First-principles data

crystal & symmetry & system & theory & remark & nearest-neighbour Cl–Cu distance, charge state +1 [Å] & off-center displacement of Cl (charge state +1) [Å] & nearest-neighbour Cl–Cu distance, charge state 0 [Å] & off-center displacement of Cl (charge state 0) [Å] & nearest-neighbour Cl–Cu distance, charge state -1 [Å] & off-center displacement of Cl (charge state -1) [Å] \\
\hline
copper oxide (Cu$_{2}$O) & Pn$\bar{3}$m & Cl$_\text{O}$ center & DD-RSH-CAM & this charge state isn't settled & 2.13 & 0.01 & 2.26 & 1.52 & 2.28 & 1.69 \\